DFT results

When tetragonal Hf0.5Zr0.5O2 (P42/nmc) doped with nitrogen on 3.12% of the anion sites, charge-balanced by oxygen vacancies on 1.56% of the O sites (unstressed, disorder represented by a single Hf16Zr16O61N2 quasirandom cell) is calculated with r2SCAN+rVV10, the mean net Bader charge of Hf is 2.73 e, the mean net Bader charge of Zr is 2.68 e, the mean net Bader charge of O is -1.36 e and the mean net Bader charge of N is -1.76 e.